According to DFT (r2SCAN), polar orthorhombic (Pca21) Hf0.5Zr0.5O2 with Mg on 6.25% of the cation sites and compensating vacancies on 3.12% of the O sites (stress-free, one quasi-random Hf15Zr15Mg2O62 cell) (remark: not checked against measurements) has a lattice constant a of 5.236 Å, a b-axis lattice constant of 5.056 Å and a c-axis lattice constant of 5.092 Å.